At the r2SCAN+D3(BJ)-ATM level, a bromine atom occupying a sulfur lattice site (site 2 of 3) in Cu2MgSiS4 (space group Pmn21, orthorhombic) (substituted fraction x = 1/16) shows a total magnetization of the cell of 1 μB and a largest on-site spin moment of 0.277 μB.
At the rVV10 level, a tantalum atom occupying an antimony lattice site (site 2 of 2) in trigonal GeSb4Te7 (substituted fraction x = 1/12) (remark: doubtful: the moment doesn't fit the electron count, so bands are partly filled on this k-mesh) shows a total magnetization of the cell of 1.778 μB and a largest on-site spin moment of 0.983 μB.
According to AM05, W substituting for Sc (site 1 of 2) in cubic Sc2O3 (space group Ia-3) (1 in 16) has a total magnetization of the cell of 3 μB and a largest on-site spin moment of 1.996 μB.
At the LDA level, a cadmium atom occupying a gallium lattice site (site 2 of 3) in Ga5InPAs5 (space group P2, monoclinic) (substituted fraction x = 1/10) (remark: doubtful) shows a total magnetization of the cell of 0.003 μB and a largest on-site spin moment of 0.000 μB.
According to HISS, Ni5LiCs4S8 (space group Cm, monoclinic) (well-separated dopants) (remark: doubtful) has a total magnetization of the cell of 2 μB.
According to PBEsol, Ru substituting for Hf in HfGeO4 (space group I41/a) (12.5% Ru) has a total magnetization of the cell of 2 μB.
At the r2SCAN level, a neutral nickel monovacancy in NiPt2Cs2Se4 (space group Fmmm, orthorhombic) (36-site supercell) shows a total magnetization of the cell of 2 μB and a largest on-site spin moment of 0.235 μB.
At the PBEsol level, an oxygen atom occupying a fluorine lattice site in tetragonal MgF2 (-1% biaxial strain in the (001) plane, 1/16 doping) shows a total magnetization of the cell of 1 μB and a largest on-site spin moment of 0.714 μB.
According to SCAN+rVV10, a neutral yttrium monovacancy in Ga4Fe4Y3 (space group I-42m, tetragonal) (33-site supercell) (remark: doubtful: the cells may differ in a second way, such as a distortion that only some of them made, so their differences needn't come from the stated change) has a total magnetization of the cell of 27.08 μB and a largest on-site spin moment of 2.507 μB.
At the r2SCAN level, O substituting for Cl (site 2 of 2) in Rb4AuICl2 (space group P2/m) (1 in 8) shows a total magnetization of the cell of 1 μB and a largest on-site spin moment of 0.983 μB.
At the r2SCAN level, Zn substituting for Pb in pyrite-type PbO2 (space group Pa-3) (12.5% Zn) shows a total magnetization of the cell of 2.074 μB and a largest on-site spin moment of 0.267 μB.
At the PBEsol level, Mg substituting for In in InGaZnO4 (space group R3m) (1 in 4) (remark: doubtful: the moment doesn't fit the electron count, so bands are partly filled on this k-mesh) shows a total magnetization of the cell of 0.886 μB and a largest on-site spin moment of 0.073 μB.
According to MS1, a selenium atom occupying an oxygen lattice site (3-fold site) in RhLi2K2O4 (space group C2/m, monoclinic) (substituted fraction x = 1/16) has a total magnetization of the cell of 4 μB and a largest on-site spin moment of 0.652 μB.
According to PBEsol, a hafnium atom occupying a vanadium lattice site (site 1 of 2) in monoclinic VInO4 (space group C2/m, monoclinic) (substituted fraction x = 1/4) (remark: doubtful: it relaxed to a cell whose proportions differ from the given one's by over 8%) has a total magnetization of the cell of 1 μB and a largest on-site spin moment of 0.367 μB.
According to r2SCAN, a hafnium atom occupying a lanthanum lattice site in FeLa2LiO6 (space group R-3, rhombohedral) (substituted fraction x = 1/8) (remark: not the ground state) has a total magnetization of the cell of 11 μB and a largest on-site spin moment of 2.398 μB.
At the r2SCAN level, a silver atom occupying a titanium lattice site in Ruddlesden-Popper TiSr2O4 (space group I4/mmm, tetragonal) (substituted fraction x = 1/5) shows a total magnetization of the cell of 1 μB and a largest on-site spin moment of 0.382 μB.
At the PBEsol level, a gallium atom occupying a silicon lattice site in MgCa2BaSi2O8 (space group P-3, trigonal) (substituted fraction x = 1/6) shows a total magnetization of the cell of 1 μB and a largest on-site spin moment of 0.289 μB.
According to r2SCAN, a cobalt atom occupying an aluminum lattice site in Al2Ru (space group I4/mmm, tetragonal) (substituted fraction x = 1/32) (remark: doubtful: the moment doesn't fit the electron count, so bands are partly filled on this k-mesh) has a total magnetization of the cell of 0.694 μB and a largest on-site spin moment of 1.459 μB.
At the r2SCAN level, an indium atom occupying a tin lattice site in SnGe2N4 (space group I-42d, tetragonal) (substituted fraction x = 1/4) shows a total magnetization of the cell of 1 μB and a largest on-site spin moment of 0.087 μB.
At the r2SCAN+rVV10 level, a molybdenum atom occupying a tellurium lattice site (site 3 of 5) in In7Te10 (space group R32, rhombohedral) (substituted fraction x = 1/20) shows a total magnetization of the cell of 4 μB and a largest on-site spin moment of 3.479 μB.
At the r2SCAN+rVV10 level, a zinc atom occupying an aluminum lattice site in AlCrF6 (space group P-31c, trigonal) (substituted fraction x = 1/6) shows a total magnetization of the cell of 17 μB and a largest on-site spin moment of 2.378 μB.
At the PBEsol level, a neutral gallium monovacancy (next to 2 P and 2 Sb) in Ga2InP2Sb (space group Cm, monoclinic) (36-site supercell) (remark: doubtful) shows a total magnetization of the cell of 0.203 μB and a largest on-site spin moment of 0.039 μB.
At the PBEsol level, a silver atom occupying a palladium lattice site in PdF4 (space group I41md, tetragonal) (substituted fraction x = 1/8) shows a total magnetization of the cell of 1 μB and a largest on-site spin moment of 0.175 μB.
At the PBEsol level, Al substituting for Sn in ZnSnGe2O7 (space group C2) (1 in 4) shows a total magnetization of the cell of 0.999 μB and a largest on-site spin moment of 0.096 μB.
At the HSE12 level, As substituting for Se (site 3 of 10) in a sheet of Hf2Sn2PtSe10 (5% As) (remark: doubtful) shows a total magnetization of the cell of 1 μB.
According to r2SCAN, an indium atom occupying a nickel lattice site in NiPt2Fe (space group P4/mmm, tetragonal) (substituted fraction x = 1/8) (remark: doubtful) has a total magnetization of the cell of 39.68 μB.
According to PBEsol+D3(BJ), neutral interstitial copper in Ag2NaSbBr6 (space group R3, rhombohedral) (30-site supercell) has a total magnetization of the cell of 1 μB and a largest on-site spin moment of 0.674 μB.
According to HSE06, a lead atom occupying a vanadium lattice site in ilmenite-type VCuO3 (space group R-3, rhombohedral) (substituted fraction x = 1/8) has a total magnetization of the cell of 1 μB.
At the PBEsol level, a neutral C interstitial in CeIrAlH2 (space group P63/mmc) (30-atom cell) (remark: doubtful) shows a total magnetization of the cell of 1.888 μB.
According to r2SCAN+rVV10, a nickel atom occupying a tin lattice site in Cu3Au-type SnPt3 (substituted fraction x = 1/8) (remark: doubtful) has a total magnetization of the cell of 2.315 μB.
At the LDA level, an antimony atom occupying a sulfur lattice site in demicheleite-(Cl) (BiSCl) (space group Pnma, orthorhombic) (Sb doping level: 12.5%) shows a total magnetization of the cell of 1 μB and a largest on-site spin moment of 0.222 μB.
According to PBEsol, Zn substituting for Au in Cs3Au2I (space group P4/mmm) (25% Zn) (remark: doubtful) has a total magnetization of the cell of 0.154 μB and a largest on-site spin moment of 0.009 μB.